DFT results

Crystal & Space group & Method & Remark & Result & experiment \\
\hline
Sr2PbO3 & C2 & r²SCAN with spin-orbit coupling & - & valence-band-edge spin splitting calculated with r²SCAN 3 meV; Rashba spin-orbit coupling strength at the top of the valence band in r2SCAN 0.19 eV Å; r2SCAN share of the spin texture along one axis near the VBM 97 %; r2SCAN overall share of valence-band-edge spins along a single axis 97 %; r²SCAN spin-splitting energy ΔE at the CBM 24 meV & - \\
Na2Ca(CO3)2 & R-3, no. 148 & r2SCAN & without LO-TO splitting & top zone-centre optical mode 1425 cm⁻¹ & - \\
NaBeP & P63/mmc, no. 194 & r²SCAN+rVV10 & - & ρ_calc 2.06 g cm⁻³; energy relative to competing phases -112 meV per atom; cohesive energy E_c 3.44 eV atom⁻¹ & - \\
TlLu2GaS4 & R-3m, no. 166 & a calculation of effective masses (r²SCAN on HSE06's structure, without spin-orbit coupling) & - & minimum eigenvalue of the hole effective-mass tensor 0.20 mₑ; maximum eigenvalue of the hole effective-mass tensor 0.57 mₑ; separation ΔE between the top valence band and the next lower band at the hole band edge 1.42 eV; minimum CB to CB+1 separation ΔE_min around the CBM 0.37 eV; minimum energy spacing between the highest and second-highest valence bands near the band edge 1.27 eV & - \\
Zn3PI3 & Pm & HSE06 with spin-orbit coupling & - & HSE06 Rashba coefficient α_R at the VBM 0.36 eV Å; overall single-axis fraction of the CBM spin texture (HSE06) 50 %; difference between the minimum direct gap and the fundamental gap (HSE06+SOC) 0.00 eV; overall single-axis fraction of the VBM spin texture (HSE06) 100 %; valley splitting energy at the top of the valence band with the HSE06 hybrid functional 0.000 meV & - \\
CaPt2P2 & I4/mmm, no. 139 & r2SCAN & - & ρ_calc 9.66 g cm⁻³; energy relative to competing phases 242 meV per atom; cohesive energy E_c 4.87 eV atom⁻¹; Fermi-level density of states 0.35 per eV per atom & - \\
scandium tellurate & P312, no. 149 & HSE06 & - & magnetization M 0.0 Bohr magnetons per atom & - \\
NdB6 & Pm-3m & r2SCAN & - & maximum zone-center phonon frequency without the nonanalytic correction 1292 cm⁻¹; lowest optic-mode frequency ω_opt,min 158 cm⁻¹; RMS phonon frequency 689 cm⁻¹ & highest zone-centre phonon 1274 cm⁻¹ (A1g mode, Raman) \\
LiAgI2 & Pna21, no. 33 & r²SCAN+rVV10 & - & magnetization M 0.0 Bohr magnetons per atom & - \\
Hg3Ge3Si5O17 & P1 & r²SCAN with independent particles and HSE06's gap & - & high-frequency dielectric constant ε_∞ in the independent-particle approximation 3.49; variation of the optical absorption onset with polarisation 0.52 eV; theoretical maximum solar cell efficiency for a film 500 nm thick 5.5 %; absorption coefficient at 589 nm 0.00 per μm & - \\
La4Pb3 & I-43d, no. 220 & r2SCAN & - & ρ_calc 7.99 g cm⁻³; energy relative to competing phases -33 meV per atom; cohesive energy E_c 4.30 eV atom⁻¹; Fermi-level density of states 0.05 per eV per atom & - \\
BaSrNCl & R3m, no. 160 & r²SCAN+rVV10 & - & ρ_calc 4.59 g cm⁻³; energy relative to competing phases 3 meV per atom; cohesive energy E_c 4.27 eV atom⁻¹ & - \\
palladium selenate & C2/c, no. 15 & r²SCAN+rVV10 & - & cell volume per atom 14 Å³ per atom & - \\
TlIn3I3Br & Pm & r²SCAN+rVV10, averaged at 300 K & - & direction-averaged hole mass 0.36 mₑ & - \\
thorium monoselenide & P4/nmm, no. 129 & r2SCAN & - & 300 K resistivity of 8-nm-wide square nanowires calculated with the r²SCAN functional 35.5 μΩ-cm & - \\
AgSn4Te4I & P3m1, no. 156 & r²SCAN+rVV10 & - & magnetization M 0.0 Bohr magnetons per atom & - \\
BiGaO3 & R3c, no. 161 & r2SCAN & - & cell volume per atom 12 Å³ per atom & - \\
tellurium dioxide & P3121, no. 152 & G0W0 with spin-orbit coupling & - & theoretical E_g 4.1 eV & TeO2 (amorphous): optical gap 3.79 eV (bulk glass) \\
Hf2CoGa8 & P4/mmm, no. 123 & r2SCAN & - & root-mean-square band velocity at E_F 6.94 10⁵ m/s; plasma energy ratio max(ħω_p)/min(ħω_p) 1.87 & - \\
Pd5Ga3 & Pbam, no. 55 & PBEsol & - & PBEsol orientation-averaged coefficient of linear thermal expansion α at 300 K in the full quasiharmonic approximation 14.9 10⁻⁶/K; degree of compensation of positive thermal expansion by NTE modes at T = 300 K, calculated with PBEsol 0.0 % & - \\
LaIO4 & C2221 & r²SCAN+rVV10 & - & ρ_calc 5.77 g cm⁻³; cohesive energy E_c 4.74 eV atom⁻¹ & - \\
SrAlGe & P63/mmc, no. 194 & r2SCAN & - & magnetization M 0.0 Bohr magnetons per atom & - \\
BaPb2Cl3F3 & P-62m, no. 189 & HSE06 & - & theoretical smallest direct gap 4.25 eV; ρ_calc 6.30 g cm⁻³; energy relative to competing phases 74 meV per atom & - \\
Cu3Ga4Al & P4/mmm, no. 123 & r²SCAN+rVV10 & - & E_form -0.1 eV atom⁻¹ & - \\